Simulation summary

An In atom (neighbours O at 2.07, 2.16, 2.21 and 2.21 Å; nearest metal In at 3.08 Å; 1.99 Å from the defect) with the most spin in its sphere at an O vacancy (charge +1; the missing O was bonded to 3 In and 1 Ga; nearest metals In at 2.0 Å, In at 2.1 Å, In at 2.4 Å, Ga at 2.4 Å and Ga at 2.9 Å) in non-crystalline InGaZnO₄ was studied in LAK on r2SCAN geometries (remark: not checked against measurements; a learned potential made the glass; the isotropic part lacks core polarization; this form is never the stable one in HSE06), where its ¹¹⁵In Fermi contact hyperfine coupling equals 4574 MHz, its principal hyperfine parameter Aii of ¹¹⁵In (smallest in magnitude) equals 4467 MHz, its principal value of A(¹¹⁵In) with the second-largest magnitude equals 4473 MHz and its largest-magnitude principal value of the ¹¹⁵In hyperfine tensor equals 4783 MHz.